Simulation summary

Task: estimate the DFT-r2SCAN result for CdCu2SiSe4 (Aem2, #39).
Answer: density of electronic states g(E) within roughly 0.4 eV on either side of the Fermi level 0.249 states/eV per atom

Task: estimate the vdW-DF result for PdIrLa (Imma, #74).
Answer: density of electronic states g(E) within roughly 0.4 eV on either side of the Fermi level 0.709 states/eV per atom

Q: What does DFT-PBEsol give for Se substituting for Sb (next to 4 In and 2 Sb) in In2Ga3Sb5 (F222) (1 in 15)?
A: The density of electronic states g(E) within roughly 0.4 eV on either side of the Fermi level is 0.401 states/eV per atom.

Task: estimate the DFT-HSE06 result for NiNbTa (Fmmm, #69).
Answer: density of electronic states g(E) within roughly 0.4 eV on either side of the Fermi level 0.729 states/eV per atom

Q: What does r²SCAN+D3(BJ)-ATM give for a neutral Al-on-Ag antisite (next to 6 Ag, 1 Al and 7 Mg) in Mg5Ag6Al (C2/m) (24-atom cell)?
A: The density of electronic states g(E) within roughly 0.4 eV on either side of the Fermi level is 0.257 states/eV per atom.

Task: estimate the HISS result for a neutral W-on-Ta antisite (next to 9 Ta and 5 W) in Ta4W3 (I4/mmm) (35-atom cell).
Answer: density of electronic states g(E) within roughly 0.4 eV on either side of the Fermi level 0.671 states/eV per atom

Q: What does BLYP give for a neutral H interstitial in Ni4CuIn (F-43m) (24-atom cell) (remark: not the ground state; doubtful)?
A: The density of electronic states g(E) within roughly 0.4 eV on either side of the Fermi level is 0.932 states/eV per atom.

Task: estimate the DFT-r2SCAN result for neutral Ca on the Mg site (Ca_Mg) (site 3 of 3) in Sc4Mg5Ca (P4/mmm, #123) (40-atom cell).
Answer: density of electronic states g(E) within roughly 0.4 eV on either side of the Fermi level 0.979 states/eV per atom

Q: What does DFT (LDA) give for Ni2Co5Fe7 (P4/mmm, #123)?
A: The density of electronic states g(E) within roughly 0.4 eV on either side of the Fermi level is 1.232 states/eV per atom, the spin polarization P close to the Fermi level is -72.38 % and the largest local spin magnetic moment μ_spin is 2.656 Bohr magnetons.

Task: estimate the optB88-vdW result for neutral interstitial H (H_i) in ordered TiNb4Ge1.5Si1.5 (P1, #1) (32-atom cell).
Answer: density of electronic states g(E) within roughly 0.4 eV on either side of the Fermi level 0.633 states/eV per atom

Task: estimate the DFT-r2SCAN result for ZnCu2GeSe3Te (Cm, #8).
Answer: density of electronic states g(E) within roughly 0.4 eV on either side of the Fermi level 0.101 states/eV per atom

Task: estimate the DFT-r2SCAN result for Ni at the Pt position (Ni_Pt) in PdPtFe2 (P2/m, #10) (1 in 8).
Answer: density of electronic states g(E) within roughly 0.4 eV on either side of the Fermi level 0.610 states/eV per atom, spin polarization P close to the Fermi level -59.27 %, cell spin magnetic moment 56.81 Bohr magnetons and largest local spin magnetic moment μ_spin 3.304 Bohr magnetons